Computed values

Formula & Space group & Theory & Mean distance from Hf to its 7 nearest neighbours [Å] \\
\hline
HfZr2TiSi4 & Pm & DFT-PBE & 2.750 \\
HfZr$_{3}$S$_{8}$ & P1 & DFT-PBEsol & 2.586 \\
HfWN$_{2}$O$_{2}$ & Pc & DFT-PBEsol & 2.153 \\